HSE06 hybrid DFT gives a SrNiSi$_2$(11-20) slab (space group R3m) (5.8 Å thick) (remark: doubtful) a work function of 3.36 eV.
TASK predicts that the (110) surface of CaYAuGe (space group F-43m) (7.5 Å film) has a work function of 2.72 eV.
r2SCAN meta-GGA predicts that the (10-10) surface of Sr6SiSn2 (space group P-62m) (7.5 Å film) has a work function of 2.44 eV.
BEEF-vdW gives an YTi$_2$Co$_2$(100) slab (space group I4/mmm) (4.1 Å thick) a work function of 2.97 eV.